First-principles data

formula	functional	result
SiF4 + AlI3 → SiF3I + AlFI2 (gas-phase ligand exchange)	ωB97X-D3(BJ)	Si-I distance (new bond, first product) 2.37 Å; Mayer bond order of the new Si-I bond in the first product 1.26; Si Hirshfeld charge (first product) 0.53 e; new Al–F bond length in the second product 1.64 Å; Mayer bond order of the new Al-F bond in the second product 1.14; Hirshfeld charge on Al in the second product 0.50 e
homogeneous gas-phase protolytic reaction between SiH2I2 and (CH3)2NNH2 producing SiH2INHN(CH3)2 and HI	ωB97X-D3(BJ)	length of the reacting Si–I bond in the first reactant 2.41 Å; Mayer bond order of the reacting Si-I bond in the first reactant 1.18; Si Hirshfeld charge (first reactant) 0.24 e; bond distance d(H–N) (reactant 2, reacting bond) 1.01 Å; second-reactant Mayer bond order for the H–N bond that undergoes reaction 0.99
reaction SiH2I2(g) + SiHCl3(g) → SiH2ISiCl3(g) + HI(g)	ωB97X-D3(BJ)	length of the reacting Si–I bond in the first reactant 2.41 Å; Mayer bond order of the reacting Si-I bond in the first reactant 1.18; Si Hirshfeld charge (first reactant) 0.24 e; bond distance d(H–Si) (reactant 2, reacting bond) 1.47 Å; second-reactant Mayer bond order for the H–Si bond that undergoes reaction 0.94